crystal	space group	method	remark	result
RbLa2InO5	Pnma	r2SCAN meta-GGA	-	magnetic moment 0.00 Bohr magnetons per atom
NbPo2	C2/m	r²SCAN+rVV10	-	computed electronic band gap 0.00 eV
Pm4O5Se	P-3m1	HSE06 hybrid DFT	4f levels left out	computed electronic band gap 3.22 eV
SrGa2Te4	I422	r²SCAN+rVV10	-	E_form -0.86 eV/atom